Computed values

[r2SCAN meta-GGA] TmMn₁₂ (space group I4̄m2, tetragonal), (101) face, top layer half a layer of Mn, then Mn and 2 Mn and, on the other side, top layer half a layer of Mn, then TmMn₂: mean specific surface energy = 1.74 J/m^2, mean tensile surface stress averaged over in-plane directions = 0.6 N/m
[r2SCAN+rVV10] BaAs₃ (space group C2/m, monoclinic), (110) face, top layer half a layer of As, then As and, on the other side, top layer half a layer of As, then Ba: mean specific surface energy = 0.72 J/m^2, mean tensile surface stress averaged over in-plane directions = 0.9 N/m
[r2SCAN meta-GGA] Nb₆Sn₅ (space group Immm, orthorhombic), (011) face, top layer Nb, then Sn and, on the other side, top layer 2 Sn, then 2 Nb: mean specific surface energy = 1.57 J/m^2, mean tensile surface stress averaged over in-plane directions = 2.3 N/m
[r2SCAN meta-GGA] BaTiSeS₂ (space group C222₁, orthorhombic), (041) face, top layer S (out of BaSeS₂), then BaSe (out of BaSeS₂) and Ti and, on the other side, top layer 2 S (out of BaSeS₂), then Ti, BaSeS (out of BaSeS₂) and Ti: mean specific surface energy = 0.37 J/m^2, mean tensile surface stress averaged over in-plane directions = 0.6 N/m
[r2SCAN meta-GGA] La4310 (space group Cmce, orthorhombic), (110) face, top layer O, then Ni, half a layer of O and LaO and, on the other side, top layer half a layer of O, then La, O, O, O, La, Ni, 2 O, LaO, Ni, LaO and 2 O: mean specific surface energy = 1.39 J/m^2, mean tensile surface stress averaged over in-plane directions = 1.5 N/m
[r2SCAN+rVV10] Ag₂Te₃S (space group Cc, monoclinic), (001) face, top layer Te, then Te and S and, on the other side, top layer Ag, then AgTe: mean specific surface energy = 0.46 J/m^2, mean tensile surface stress averaged over in-plane directions = 0.5 N/m
[r2SCAN meta-GGA] barium tungstate-II, (100) face, top layer O, then O, O, O and Ba₂W₂ and, on the other side, top layer O, then 2 O: mean specific surface energy = 0.44 J/m^2, mean tensile surface stress averaged over in-plane directions = 0.7 N/m
[r2SCAN meta-GGA] Sr₅Si₃ (space group I4/mcm, tetragonal), (001) face, top layer Si, then 2 Sr and, on the other side, top layer 2 Sr, then SrSi₂: mean specific surface energy = 0.84 J/m^2, mean tensile surface stress averaged over in-plane directions = -0.7 N/m